Calculated properties

1. Mn1 Mo2 (I4/mmm, #139): r2SCAN+SOC (remark: not the ground state) mean density of states in a window of roughly ±0.2 eV centred on EF 1.046 states/eV per atom, maximum local spin moment 3.133 μB, maximum absolute local orbital moment 0.014 μB
2. Mg2 Sc2 Ti1 (I4/mmm, #139), +0.75% shear strain between [001] and [110]: MVS mean density of states in a window of roughly ±0.2 eV centred on EF 0.599 states/eV per atom
3. CdY2Cu2 (P4/mbm), on the lattice of MgY2Cu2: GGA-PBEsol mean density of states in a window of roughly ±0.2 eV centred on EF 0.931 states/eV per atom
4. TiF3Cl (Pm-3m): GGA-PBEsol (remark: doubtful: the run may have ended in a false, metastable or unconverged electronic or spin state) mean density of states in a window of roughly ±0.2 eV centred on EF 0.966 states/eV per atom
5. As1 Pd2 Te1 (P-6m2, #187): HSE mean density of states in a window of roughly ±0.2 eV centred on EF 0.417 states/eV per atom, ⟨vF⟩ 6.038 10⁵ m/s, VRH shear modulus G 18.76 GPa, E_VRH 53.53 GPa, c11 148.9 GPa, c12 122.8 GPa
6. Pt7 Y1 (Fm-3m, #225): r2SCAN+rVV10 (remark: doubtful) mean density of states in a window of roughly ±0.2 eV centred on EF 0.957 states/eV per atom
7. Co2 Ni1 Ti1 (I-4m2, #119): GAM (remark: doubtful) mean density of states in a window of roughly ±0.2 eV centred on EF 0.965 states/eV per atom, ⟨vF⟩ 2.486 10⁵ m/s, spin polarization ratio near the Fermi energy -57.98 %, maximum local spin moment 1.558 μB
8. VRuCoAl (P4mm), on the lattice of VRuCoGa: DFT-LDA mean density of states in a window of roughly ±0.2 eV centred on EF 1.078 states/eV per atom, ⟨vF⟩ 1.837 10⁵ m/s, maximum local spin moment 0.000 μB
9. AlB2-type MoB2, -1.5% biaxial strain in the (11-20) plane: r2SCAN+D3(BJ) mean density of states in a window of roughly ±0.2 eV centred on EF 0.453 states/eV per atom, ⟨vF⟩ 6.973 10⁵ m/s, E_strain 8.146 meV/atom, average in-plane stress (tensile positive) -10.41 GPa
10. Cr1 Ir3 Ru2 (Amm2, #38): vdW-DF3-opt1 mean density of states in a window of roughly ±0.2 eV centred on EF 0.774 states/eV per atom
11. Al2 Co1 Fe1 Mn2 Pt2 (P-4m2, #115): TM mean density of states in a window of roughly ±0.2 eV centred on EF 0.411 states/eV per atom, spin polarization ratio near the Fermi energy 92.54 %, maximum local spin moment 3.202 μB
12. Co1 Mo1 Ru1 Si3 (Pmm2, #25): r²SCAN mean density of states in a window of roughly ±0.2 eV centred on EF 0.446 states/eV per atom
13. K4 P2 Pt1 (R-3m, #166): r2SCAN-L mean density of states in a window of roughly ±0.2 eV centred on EF 0.896 states/eV per atom
14. Ni1 Pd2 (P-3m1, #164): GGA-PBEsol mean density of states in a window of roughly ±0.2 eV centred on EF 1.599 states/eV per atom, ⟨vF⟩ 2.791 10⁵ m/s, spin polarization ratio near the Fermi energy -70.43 %, VRH shear modulus G 77.45 GPa, E_VRH 206.3 GPa, c11 318.8 GPa
15. Mn5Co (Amm2): GGA-PBEsol mean density of states in a window of roughly ±0.2 eV centred on EF 1.256 states/eV per atom
16. Cu1 N1 S1 Ti1 (R-3m, #166), at 4 GPa: r²SCAN mean density of states in a window of roughly ±0.2 eV centred on EF 0.110 states/eV per atom
17. TiCoCu (I4mm), +0.8% biaxial strain in the (001) plane: r2SCAN-L mean density of states in a window of roughly ±0.2 eV centred on EF 0.704 states/eV per atom, ⟨vF⟩ 2.307 10⁵ m/s, spin polarization ratio near the Fermi energy -40.43 %, maximum local spin moment 0.809 μB
18. La3 Mg2 Sn1 (Cmmm, #65), +2.4% uniaxial strain along [010], other dimensions held: BEEF-vdW mean density of states in a window of roughly ±0.2 eV centred on EF 1.051 states/eV per atom, E_strain 3.678 meV/atom, uniaxial tensile stress (negative in compression) 1.562 GPa
19. Cd1 Co2 In2 Mg1 Ni2 (P-4m2, #115), at 8 GPa: GGA-PBEsol mean density of states in a window of roughly ±0.2 eV centred on EF 0.552 states/eV per atom, maximum local spin moment 0.000 μB
20. Sc4Ag2MgAl (R-3m), +2.25% uniaxial strain along [11-20]: LDA (VWN) mean density of states in a window of roughly ±0.2 eV centred on EF 1.136 states/eV per atom
21. Ag1 Au1 In4 Yb2 (Amm2, #38), +3% uniaxial strain along [010]: r²SCAN (remark: doubtful: the average over energy may be far from the value at the Fermi level itself, and can even change the other way) mean density of states in a window of roughly ±0.2 eV centred on EF 2.250 states/eV per atom
22. Hf1 S2 Se2 Ta1 (C2/m, #12): rev-vdW-DF2 mean density of states in a window of roughly ±0.2 eV centred on EF 0.360 states/eV per atom
23. PdRuSi2 (P4mm), on the lattice of NiPdSi2: GGA-PBEsol mean density of states in a window of roughly ±0.2 eV centred on EF 0.596 states/eV per atom, ⟨vF⟩ 2.603 10⁵ m/s
24. B2 In3 N5 (C2/m, #12): r²SCAN mean density of states in a window of roughly ±0.2 eV centred on EF 0.045 states/eV per atom